DFT results

Calculations on LiNiCo2F8 (Cmmm) with r²SCAN+U yield an ε2 at 3 eV excluding the intraband (Drude) term of 0.38 and an ε2 at 5 eV excluding the intraband (Drude) term of 0.68.